Calculated properties

With r²SCAN, we obtain for Ag2Cr2TiSe6 [P-31m, no. 162] a calculated least direct gap of 0.61 eV. With r²SCAN, we obtain for Ba2YBiO6 [C2/m, no. 12] a calculated least direct gap of 2.69 eV and a calculated band gap with spin-orbit coupling of 2.73 eV. Calculations on barium metasilicate (BaSiO3) [P-1, no. 2] with HSE06 yield a calculated least direct gap of 5.94 eV and a calculated band gap with spin-orbit coupling of 5.94 eV. Calculations on TlUSeS2 [Pmmn, no. 59] with HSE06 yield a calculated least direct gap of 0.53 eV. Calculations on Ba7Zr(BO3)6 [R-3, no. 148] with HSE06 yield a calculated least direct gap of 5.80 eV and a calculated band gap with spin-orbit coupling of 5.74 eV. With HSE06, we obtain for CuMnPa2O8 [P1, no. 1] a calculated least direct gap of 2.94 eV and a calculated band gap with spin-orbit coupling of 2.77 eV. Calculations on Hg2GeSiAs4 [I-4, no. 82] with GW (G₀W₀@HSE06) yield a calculated least direct gap of 0.11 eV, a quasiparticle weight at valence top of 0.75 and a quasiparticle weight at conduction bottom of 0.76. Calculations on La2TiPdAs2O2 [P-4m2, no. 115] with HSE06 yield a calculated least direct gap of 0.82 eV and a calculated band gap with spin-orbit coupling of 0.60 eV. With HSE06, we obtain for Cs2KSr2Cl7 [I4/mmm, no. 139] a calculated least direct gap of 6.22 eV and a calculated band gap with spin-orbit coupling of 6.08 eV. Calculations on Tl2NiCrF6 [I4/mmm, no. 139] with HSE06 yield a calculated least direct gap of 2.62 eV and a calculated band gap with spin-orbit coupling of 2.32 eV. Calculations on CsRb2AgF4 [Cmcm] with HSE06 yield a calculated least direct gap of 4.68 eV, a calculated band gap with spin-orbit coupling of 4.58 eV and a calculated least direct gap with spin-orbit coupling of 4.58 eV. With GW (G₀W₀@r2SCAN), we obtain for ScCr2VO6 [R3] a calculated least direct gap of 1.74 eV, a calculated band gap with spin-orbit coupling of 1.74 eV, a distance between the two spins' valence tops of 1.12 eV, a distance between the two spins' conduction bottoms of 0.78 eV, a quasiparticle weight at valence top of 0.68 and a quasiparticle weight at conduction bottom of 0.66.